Task: estimate the HSE06 result for the point defect C_Sb in In3AlSb4 (P-43m, No. 215).
Answer: charge-state transition level (0/1-) referenced to the VBM 0.03 eV and charge-state transition level (0/1-) under the CBM 0.81 eV

Q: What does r²SCAN+rVV10 with HSE06 band edges give for the point defect Ag_Cd in AgCuCdSnSe4 (I-4, No. 82)?
A: The charge-state transition level (0/1-) referenced to the VBM is 0.05 eV and the charge-state transition level (0/1-) under the CBM is 0.56 eV.

Q: What does r2SCAN give for the (0001) surface of C14 TiCr2 (P63/mmc) (ending in Ti over Cr)?
A: The WF is 3.62 eV.

Task: estimate the r2SCAN result for the (100) surface of MnSiN2 (Pna21, No. 33) (top layer N, then MnSi).
Answer: outward relaxation of surface N atoms relative to the slab center -0.06 angstrom